{"formula": "SnCd2Se3", "sg": "I4/mmm", "xc": "r²SCAN", "N(E) within ~0.2 eV of EF [states/eV per atom]": 0.138}
{"formula": "CdSnSSe", "sg": "Pmm2", "case": "fixed PbSnSSe cell", "xc": "DFT-LDA", "N(E) within ~0.2 eV of EF [states/eV per atom]": 0.129}